Calculated properties

harmonic transition-state theory on optB88-vdW//rev-vdW-DF2 predicts that the reaction Co(iPr-amd)* + H* → Co* + HiPr-amd* on Co/Si-terminated CoSi2(110) (HiPr-amd: N,N'-diisopropylacetamidine, iPr-amd: N,N'-diisopropylacetamidinate) (remark: the same calculation in rev-vdW-DF2 missed its lab check on barriers) has a 200 °C forward rate constant per site at unit coverages, log10(k/s⁻¹) of 2.6, a 300 °C forward rate constant per site at unit coverages, log10(k/s⁻¹) of 4.5, a 400 °C forward rate constant per site at unit coverages, log10(k/s⁻¹) of 5.9 and a log10 of the reverse rate constant in s⁻¹ at 300 °C, per site at unit coverages of 3.9.
ωB97M-V/SMD//B3LYP-D4 gives the second transition state in the aqueous oxidation of the Si-Si bond of SiF-Si at a corner of a ten-atom cage cut from silicon and capped with H, as on a (111) face (a cluster model of silicon) by H2O2 with NH3 (3 further explicit waters, etchant at 1 mol/L, its parts already together, multistep oxidation; at this point: Si-O forms, Si-Si breaks, O-O breaks and H transfer) a Wiberg bond order (WBO) of the silicon–silicon bond to the leaving group of 0.66, an IAO partial charge of the central Si of 0.81 e and a charge of the departing Si atom in the intrinsic atomic orbital basis of 0.16 e.
r²SCAN+rVV10//rev-vdW-DF2 predicts that the reaction N2H4* → 2 NH2* on Rh(111) precovered with 2.5 Me-amd per nm² (1.57 nm² cell, Me-amd: N,N'-dimethylacetamidinate) (remark: the same calculation in rev-vdW-DF2 missed its lab check on clean surfaces' barriers; the slab's lower magnetic state isn't used) has a reaction barrier measured from the adsorbed reactant of 0.59 eV and a reverse reaction barrier with respect to separately adsorbed products of 2.03 eV.
r²SCAN molecular dynamics predicts that one impact of a neutral 25 eV O atom on pristine TiN(100) (θ = 0°, aim point 0.1 Å from the topmost Ti, impact parameter 0.10 Å to an Ti at depth 0.2 Å and 0.10 Å to an N at depth 2.2 Å, T = 0 K, depth positive below the host's top atom, negative above) (remark: the pseudopotentials make the closest collision's repulsion too high; one trajectory, not a mean) has a distance from the projectile to the nearest atom at 0.5 fs of 3.19 Å, a distance from the projectile to the nearest atom at 4.1 fs of 2.55 Å, a distance from the projectile to the nearest atom at 7.6 fs of 1.90 Å, a distance from the projectile to the nearest atom at 11 fs of 1.26 Å, a distance from the projectile to the nearest atom at 13 fs of 1.03 Å and a distance from the projectile to the nearest atom at 18.4 fs of 1.78 Å.
HSE06 predicts that the V<sub>Mg</sub>-Al<sub>Mg</sub> associate in magnesium oxide (Fm-3m) (charge 0, spin 1/2, about Cs symmetry, nucleus: Mg with 6 O at 2.03 to 2.15 Å, 2.15 Å from the atom with the most spin, mean of 2 alike) (remark: HSE06, which gave the structure, may spread the hole too far; its structure isn't quite that of the measured centre) has a ²⁵Mg quadrupolar coupling constant C<sub>Q</sub> of 3.89 MHz, an asymmetry parameter of the electric-field-gradient (EFG) tensor of 0.88, a site spin magnetisation (Voronoi-cell integration) of -0.005 electrons, an integrated s spin density inside the atomic PAW sphere of -0.001 electrons, a l = 1 component of the spin population in the atom's PAW sphere of -0.001 electrons and a N<sub>d</sub>↑ − N<sub>d</sub>↓ in the atom's PAW sphere of -0.001 electrons.
r2SCAN gives the Ge<sub>Al</sub>-Be<sub>Al</sub> associate in 2H-aluminum nitride (in the q = 0 charge state) (remark: such values missed their lab check) a defect-induced change in the 1s binding energy of one nitrogen atom 1.1 Å from the center of the defect (initial-state model, relative to the perfect crystal) of 0.49 eV, a defect-induced change in the 1s binding energy of one nitrogen atom 2.1 Å from the center of the defect (initial-state model, relative to the perfect crystal) of 0.78 eV, an initial-state chemical shift of the N 1s binding energy with respect to the defect-free host, averaged over 2 atoms located 2.4 Å from the center of the defect of -0.44 eV, an initial-state chemical shift of the N 1s binding energy with respect to the defect-free host, averaged over 2 atoms located 3.0 Å from the center of the defect of 0.91 eV and a defect-induced change in the 1s binding energy of one nitrogen atom 3.2 Å from the center of the defect (initial-state model, relative to the perfect crystal) of -0.51 eV.
PBEsol predicts that tungsten atoms randomly occupying copper lattice sites in copper (Fm-3m) (5.8 defects per 100 lattice sites) has a density of states at the Fermi level of 0.41 states/(eV atom).
rev-vdW-DF2 gives the band of the symmetric N-H stretch of NH2 bonded to Si (one mode per cell) at the reacting site after the step N-H* + HfCl4 → N-HfCl3* + HCl on β-Si<sub>3</sub>N<sub>4</sub>(0001) surface terminated with 6.0 NH<sub>2</sub> and 6.0 NH per nm² (1.5 nm² per periodic cell) (remark: the product may have lower forms) an average length of the stretching bonds of 1.018 Å.